## Ba₂Mg₄Pb₃Sb (P4̄m2, no. 115)
DFT-PBEsol results
remark: doubtful: the cell and its end members may not have kept one structure
energy of mixing from BaMg2Pb2 and BaMg2Sb2 in the P4/nmm structure: 2.180 meV/atom